* Ba₅Sb₄ in Cmce, orthorhombic, C_Sb, at (0, 0.11, 0.61), Wyckoff 8f, defect E_form minimized over allowed chemical potentials: r2SCAN+rVV10 with HSE06 band edges E_form (EF at midgap) 3.86 eV
* Rb2CuTaSe4 in Fddd, Dy on Cu's site, in the growth that favours it most: r2SCAN+rVV10 with HSE06 band edges E_form (EF at midgap) 3.58 eV